Computed values

crystal & case & functional & remark & QCC C_Q for In-115 [MHz] \\
\hline
a-InGaZnO$_4$ model prepared by cooling at 270 K/ps & In atom (bonded to 7 O; 3.67 Å from the defect) at an O vacancy holding one H (charge -1; as H on metal; the missing O was bonded to 1 In, 1 Ga and 1 Zn; nearest metals Zn at 1.6 Å, In at 2.0 Å, Ga at 2.5 Å, Zn at 3.1 Å and Zn at 3.5 Å) & HSE06 on r2SCAN geometries & such values missed their lab check, which had only other elements; a learned potential made the glass; it may ionize in a larger cell; metals trap two of the electrons, and in HSE06 such forms are almost never as stable as charge +1; includes a lasting rearrangement of the glass; the sign means little, as η is near 1 & 111 \\